Calculated properties

- hydroxylated monoclinic HfO2(-111) (2.3 terminal OH and 2.3 bridging OH per nm²) with adsorbed C2H2, molecular adsorbate, areal density 0.76 nm⁻²: r2SCAN+rVV10 (remark: a bond of the surface opens) shortest bond from adsorbate C to surface Hf 2.27 Å, shortest bond from adsorbate C to surface O 1.41 Å, largest change in C-C bond length on adsorption 0.129 Å, largest change in C-H bond length on adsorption 0.028 Å